At the PBE level, WGeSiS6 [P2] shows a ΔH_f of -0.2 eV/atom. According to LDA, hexagonal SiNb3C2N2 [P-6m2, No. 187] (remark: doubtful: it includes the strain energy of another functional's geometry) has a ΔH_f of -0.6 eV/atom. According to r2SCAN+rVV10, hexagonal ScIn2AlO6 [P-6m2, No. 187] has a ΔH_f of -2.7 eV/atom. At the r2SCAN level, RuCo3PdSi10 [Imm2] shows a ΔH_f of -0.3 eV/atom.